First-principles data

Calculations on the reaction N-Ta(NH2)2(NMe2)2* + NH3 → N-Ta(NH2)3(NMe2)* + HNMe2 (co-reactant's ligand exchange; following N-H* + Ta(NMe2)5 → N-Ta(NMe2)4* + HNMe2 and then N-Ta(NMe2)4* + NH3 → N-Ta(NH2)(NMe2)3* + HNMe2 and then N-Ta(NH2)(NMe2)3* + NH3 → N-Ta(NH2)2(NMe2)2* + HNMe2; the grafted Ta is bonded to one NH of the surface) on β-Si3N4(0001) terminated with 6.0 NH2 and 6.0 NH groups per nm² (in-plane supercell area of 1.50 nm²) with r²SCAN+rVV10 (remark: not checked against measurements; includes a rearrangement after desorption) yield a desorption energy of the gaseous product of -0.06 eV.